DFT results

ωB97M-V/SMD//B3LYP-D4 run on the aqueous oxidation of the Ge-Ge bond of GeH2(OH)-GeH3 (a cluster model of germanium) by HO2⁻, 3 further explicit waters, etchant at 1 mol/L, one-step oxidation (remark: this method missed its lab check; ωB97M-V's barriers for Ge and SiGe are far above those from measured etch rates) finished: Gibbs energy of activation at 25 °C taken as the largest increase from the reactants or any preceding minimum = 86.0 kJ/mol, per-bond log10 TST rate (rate in s⁻¹) for 1 M etchant at T = 25 °C = -2.3, dilute-limit log k at 25 °C (k = second-order Eyring rate constant per bond in M⁻¹ s⁻¹) = -2.3
optB88-vdW//r2SCAN+rVV10 run on bare Co(0001), full inhibitor layer of butanal (bound by butanal → C4H7O* + ½ H2), 1.47 nm² cell, 6.1 molecules per nm² (remark: r2SCAN+rVV10 missed its lab check on layers' densities and losses) finished: average ΔE of reaction per molecule = -0.89 eV, reaction energy for re-adsorption of the most weakly bound molecule = -1.11 eV
rev-vdW-DF2 run on adsorption system BH2OC(CH3)(CHC(CH3)(O)) on ruthenium (0001) finished: ZPE change on adsorption = -0.15 eV, q_Bader(ads) = -0.88 e, ΔWF on adsorption, 1.02 nm² per adsorbate = -0.81 eV, highest harmonic wavenumber of the adsorbate = 3039 cm⁻¹
r2SCAN+rVV10 run on Pca2₁ HfO2 with 3.12% Ca on cation sites, compensated by vacancies on 1.56% of O sites, ε_biax = 0%, (111) film, one Hf31CaO63 SQS, monodomain, axes: 1 long, 3 along P (P = 0 in fluorite) (remark: not checked against measurements) finished: effective thin-film piezoelectric coefficient d33,f (substrate-clamped, along the surface normal) = -1.88 pm/V
r2SCAN-D4//ωB97X-D3(BJ) run on dissociation of PtOCl into PtO and Cl in the gas phase (remark: not checked against measurements; a ground state's spin is unsure) finished: bond dissociation energy at 0 K = 3.52 eV
RPBE-D3//r2SCAN+rVV10 run on AlCl3 on an amorphous Si2N2O substrate functionalized with NH2 (1.7/nm²), OH (3.4/nm²) and NH (3.4/nm²), associative (non-dissociative) adsorption at 0.85 nm⁻² (remark: not checked against measurements; one small patch, and a learned potential made the glass; the surface is metastable, as it has a lower form; a bond of the surface opens) finished: energy of adsorption from half an isolated Al2Cl6 molecule = -1.51 eV
HSE06 ΔSCF on r2SCAN+rVV10 geometries run on clean β-Ga2O3(010) surface, Cl atom (bonded to 2 Ga of the surface) of the adsorbed product of the step MoO2Cl2 → MoO2Cl* + Cl*, θ = 0.73 nm⁻² (remark: not checked against measurements; the surface is metastable, as it has a lower form; the product may have lower forms) finished: Cl 2p3/2 core-level shift with respect to Mo-bound Cl in gaseous MoO2Cl2 = -1.12 eV
PBEsol ΔSCF on r2SCAN+rVV10 geometries run on bare Cu(111), S atom (bonded to 2 H, and to Cu of the surface) of intact adsorbed H2S, coverage 1.14 per nm² finished: BE(S 2p3/2) relative to the Fermi edge with single-line experimental calibration = 163.92 eV
HSE06 run on fluorite CaF2, O substitutional on F (O_F) finished: r_min(O–F), charge state q = +2 = 1.37 Å, distance of the O atom from the lattice site, charge +2 = 0.22 Å, r_min(O–F), charge state q = +1 = 1.48 Å, distance of the O atom from the lattice site, charge +1 = 0.49 Å, r_min(O–Ca), charge state q = 0 = 2.37 Å, distance of the O atom from the lattice site, charge 0 = 0.00 Å
PBE0-D3(BJ)//ωB97X-D3(BJ) run on gas-phase dissociative electron attachment e⁻ + GeH3(OMe) → GeH2(OMe) + H⁻ (remark: not checked against measurements) finished: thermodynamic energy threshold E_thr at 0 K = 2.78 eV
optB88-vdW//rev-vdW-DF2 run on VSi2(10-10) [P6222], outer planes as cut: Si/V2/Si/Si2 at depths of 0.0/0.7/1.4/2.0 Å (remark: not checked against measurements) finished: surface energy σ (at mid-range chemical potentials) = 2.58 J m-2
PBE0-D3(BJ) run on gas-phase reaction TaCl5(PMe3) → TaCl5 + PMe3 (remark: not checked against measurements) finished: DH_298 (bond dissociation enthalpy) = 139.2 kJ/mol, ΔS(298 K, 1 bar) for the reaction = 158 J/(mol K)
DD-PBE0 on HSE06 geometries run on baddeleyite-type HfO2, H–F complex (H_i–F_i), spin-1/2 center with charge +1 and roughly C1 symmetry finished: total spin-up minus spin-down population of the F atoms = 0.08 electrons, total spin-up minus spin-down population of the H atoms = 0.00 electrons, total spin-up minus spin-down population of the Hf atoms = -0.02 electrons, total spin-up minus spin-down population of the O atoms = 0.94 electrons
DD-RSH-CAM run on 2H-MoSe2, B substitutional on Mo (B_Mo) (remark: not converged with the cell's size; a lower state may be missing; a charge may not be stable; this method missed its lab check) finished: (+/0) level relative to the valence band maximum = 0.01 eV, donor ionization energy (+/0) = 1.38 eV
HSE06 on r2SCAN geometries run on amorphous oxide with a metal composition of In:Ga:Zn = 3:1:2, O atom (bonded to 3 In and 1 Ga at 1.89 to 2.64 Å), non-defective cell, melt-quench realization 5 (remark: such values missed their lab check; a learned potential made the glass) finished: ¹⁷O quadrupole coupling C_Q (eQV_zz/h) = 3.94 MHz
ωB97X-D3(BJ) run on gaseous Ru(MeCp)(dmpd)⁻, doublet, rearranged, anion of: (2,4-dimethylpentadienyl)(methylcyclopentadienyl)ruthenium (remark: the ion is at best metastable) finished: shortest ruthenium–carbon distance = 2.048 Å
r2SCAN on HSE06 geometries run on 4H-SiC [P63mc], Si vacancy (V_Si), 4H polytype, charge -3, spin 1/2, on the quasi-cubic site of Si, about Cs symmetry, nucleus: C with 4 Si at 1.87 to 1.91 Å, 3.15 Å from the atom with the most spin (remark: rough, as it's sensitive to the k-mesh; in a test radical the isotropic part was over 25% off the all-electron value) finished: A_iso(¹³C) = -3.89 MHz, b(¹³C) (where A∥ = a + 2b) = 2.40 MHz
detailed balance with unit sticking on r2SCAN+rVV10//rev-vdW-DF2 run on Al(iPr-amd)Cl2(ads) on NiAl(110) (Al/Ni surface plane), iPr-amd: N,N'-diisopropylacetamidinate (remark: the same calculation in rev-vdW-DF2 missed its lab check on binding energies) finished: base-10 logarithm of the desorption rate constant in s⁻¹ at 200 °C = 7.7, base-10 logarithm of the desorption rate constant in s⁻¹ at 300 °C = 9.8, base-10 logarithm of the desorption rate constant in s⁻¹ at 400 °C = 11.3
PBE0-D3(BJ)/SMD//B3LYP-D4 run on the aqueous cleavage of the Ge-H bond of Ge(SiH3)2F-H (a cluster model of SiGe) by water, 3 further explicit waters, in pure water, associative path (remark: this method missed its lab check; ωB97M-V's barriers for Ge and SiGe are far above those from measured etch rates) finished: Gibbs energy of activation at 25 °C taken as the largest increase from the reactants or any preceding minimum = 121.9 kJ/mol, common logarithm of the transition-state theory (TST) rate per bond per second in pure water at 25 °C = -8.6
harmonic transition-state theory on optB88-vdW//rev-vdW-DF2 run on Al(CH3CH(CH2)CH3)2 + RhCl(CO)2 → Al(CH3CH(CH2)CH3)2Cl + Rh(CO)2 (all species adsorbed, RhAl(110), Al/Rh termination) (remark: the same calculation in rev-vdW-DF2 missed its lab check on barriers) finished: log10 of the forward rate coefficient in s⁻¹ per surface site at 200 °C, for unit coverages of the reactants = 8.2, log10 of the forward rate coefficient in s⁻¹ per surface site at 300 °C, for unit coverages of the reactants = 9.0, log10 of the forward rate coefficient in s⁻¹ per surface site at 400 °C, for unit coverages of the reactants = 9.5
LDA run on Ca/Nb co-substituted wurtzite GaN with cation-site fractions of 16.7% Ca and 8.33% Nb, zero stress, one Ga36Ca8Nb4N48 special quasirandom structure (SQS) (remark: not checked against measurements) finished: thickness coupling coefficient kt² = 4.6 %
transition-state theory on r2SCAN+rVV10 run on amorphous Si3N4 with 4.3 NH2 and 4.3 NH per nm², MoOF4 adsorbed on a full inhibitor layer of acetic acid (bound by AcOH + NH2* → C2H3O2* + NH3; 4.3 per nm²), less one molecule per cell,, 1.16 nm² cell, gas at 10 Pa (remark: not checked against measurements; one patch of a glass that a learned potential made; the slab has a lower form; with estimated vibrations) finished: log₁₀ of the equilibrium fractional surface coverage of the undissociated molecule at 400 °C, reactions excluded = -3.5
PBE0-D3(BJ) run on the gas-phase reaction Ru(allyl)2(CO)2 → Ru(allyl)(CO)2 + allyl (remark: not checked against measurements) finished: DH_298 (bond dissociation enthalpy) = 227.6 kJ/mol, ΔS(298 K, 1 bar) for the reaction = 208 J/(mol K)
PBE0-D3(BJ)//ωB97X-D3(BJ) run on gas-phase dissociation Si(OH)(OtBu)2 → Si(OH)(OtBu) + OtBu (remark: not checked against measurements) finished: bond dissociation energy at 0 K = 2.94 eV